| compound | space group | system | theory | remark | result |
|---|---|---|---|---|---|
| Br6Ga2Ra | R3 | - | mTASK | doubtful | harmonic mean of the directional hole effective masses 2.560 m_0 |
| ordered ZnSe0.75Te0.25 | I-42m | - | r2SCAN-L | - | harmonic mean of the directional hole effective masses 0.262 m_0 |
| AgPb2S4Y | P2/m | - | r²SCAN | doubtful | harmonic mean of the directional hole effective masses 0.433 m_0 |
| MgZn3S2Se2 | Pmm2 | - | HSE | - | harmonic mean of the directional hole effective masses 0.453 m_0 |
| Ba3HfO7Zr | Cmcm | - | GGA-PBEsol | doubtful | harmonic mean of the directional hole effective masses 1.426 m_0 |
| BeCd4S5 | I-4 | - | mTASK | - | harmonic mean of the directional hole effective masses 0.492 m_0 |
| Na2PdCl6 (disodium hexachloropalladate) | R-3 | - | DFT-LDA | - | harmonic mean of the directional hole effective masses 4.209 m_0 |
| AlAs3Ga2 | C2 | - | DFT-LDA | - | harmonic mean of the directional hole effective masses 0.134 m_0; VRH shear modulus G 44.12 GPa; E_VRH 110.6 GPa; VRH Poisson's ratio 0.254; HV (empirical estimate) 6.663 GPa |
| AlGaSSe2 | Cc | - | r²SCAN | - | harmonic mean of the directional hole effective masses 0.627 m_0 |
| Ag2Se3Sn | Cmc2_1 | - | HLE16 | doubtful | harmonic mean of the directional hole effective masses 1.978 m_0 |
| Cs4Na4Tl4BiSb3 | R3m | - | GGA-PBEsol | - | harmonic mean of the directional hole effective masses 0.382 m_0; mixing energy relative to CsNaTlBi and CsNaTlSb in the R3m structure 0.312 meV atom⁻¹ |
| ordered CdS0.2Se0.8 | Cm | - | r²SCAN | - | harmonic mean of the directional hole effective masses 0.263 m_0 |
| Al5As2GaP4 | Cm | - | MVS | - | harmonic mean of the directional hole effective masses 0.331 m_0 |
| SSb2Te2 | R-3m | atomically thin sheet, 1 layer | r2SCAN+rVV10 | - | harmonic mean of the directional hole effective masses 0.248 m_0 |
| BaBiO6ScSr | R3 | - | GGA-PBEsol | doubtful | harmonic mean of the directional hole effective masses 3.084 m_0 |
| AsSb3Se6 | P2_1/m | atomically thin sheet, 2 layers | rVV10 | - | harmonic mean of the directional hole effective masses 0.570 m_0 |
| ordered Cs1.5Rb0.5PtBi2 | Amm2 | - | GGA-PBEsol | doubtful | harmonic mean of the directional hole effective masses 0.241 m_0 |
| HTe2V | R3m | atomically thin sheet, 2 layers | TASK | - | harmonic mean of the directional hole effective masses 0.346 m_0 |
| ordered Mg0.25Cd0.5Zn0.25Se | P3m1 | - | GGA-PBEsol | - | harmonic mean of the directional hole effective masses 0.275 m_0; VRH shear modulus G 16.34 GPa; E_VRH 44.42 GPa; elastic stiffness coefficient c11 74.07 GPa; elastic stiffness coefficient c12 42.48 GPa |
| GaInS3 | Cmc2_1 | atomically thin sheet, 2 layers | HLE17 | - | harmonic mean of the directional hole effective masses 2.039 m_0 |
| AlSbO4 (aluminium antimonate) | Pnc2 | - | GGA-PBEsol | - | harmonic mean of the directional hole effective masses 2.097 m_0 |
| Hf2S10SnZr2 | C2/m | - | r²SCAN | - | harmonic mean of the directional hole effective masses 0.838 m_0 |
| Br2Cs2ORb2 | I4/mmm | - | vdW-DF3-opt1 | doubtful | harmonic mean of the directional hole effective masses 1.319 m_0 |
| ordered Hf1.5Zr0.5Ni2GaSb | C2 | - | r²SCAN | - | harmonic mean of the directional hole effective masses 0.568 m_0; mixing energy relative to Zr2Ni2GaSb and Hf2Ni2GaSb in the I-42d structure 0.503 meV atom⁻¹ |
| Cs2I4Mg | I4/mmm | - | r²SCAN | doubtful: two programs disagree under PBEsol | harmonic mean of the directional hole effective masses 0.931 m_0 |
| YAgS2 | P-421m | - | MS1 | - | harmonic mean of the directional hole effective masses 0.671 m_0 |
| ordered In0.4Al0.6P0.8Sb0.2 | Cm | - | r²SCAN | doubtful | harmonic mean of the directional hole effective masses 0.275 m_0 |
| ordered In0.4Al0.6Sb | I-4m2 | - | r²SCAN | - | harmonic mean of the directional hole effective masses 0.147 m_0 |
| Ag2CuPS4 | Aem2 | - | GGA-PBEsol | - | harmonic mean of the directional hole effective masses 0.852 m_0 |
| MgZn2V2O8 | C2/m | - | DFT-LDA | - | harmonic mean of the directional hole effective masses 1.395 m_0; mixing energy relative to Mg3V2O8 and Zn3V2O8 in the R-3m structure -1.761 meV atom⁻¹ |
| Ca4MgTe3S2 | Imm2 | - | GGA-PBEsol | - | harmonic mean of the directional hole effective masses 0.525 m_0; maximum zone-centre vibrational frequency of the computational cell 286.8 cm-1 |
| Ga2SeSi | I-42d | - | MS-PBEl | - | harmonic mean of the directional hole effective masses 0.195 m_0 |